Computed values

With DFT-r2SCAN, we obtain for an O atom (bonded to 2 In and 2 Zn; 3.28 Å from the defect) at interstitial H (charge +1; as a hydroxyl; nearest metals Zn at 2.4 Å, In at 2.5 Å, Zn at 2.8 Å, Zn at 2.9 Å and Ga at 3.2 Å) in low-density amorphous InGaZnO₄ (4.75 g/cm³) (remark: not checked against measurements; a learned potential made the glass; includes a lasting rearrangement of the glass; without the cell's charged background, about 0.2 eV higher per unit of positive charge; with the core hole its sign may differ) an O 1s binding energy shift in the initial-state approximation, relative to the O mean in the pristine film of 0.23 eV and an O 1s binding energy shift in the initial-state approximation, relative to the same atom without the defect of 0.25 eV.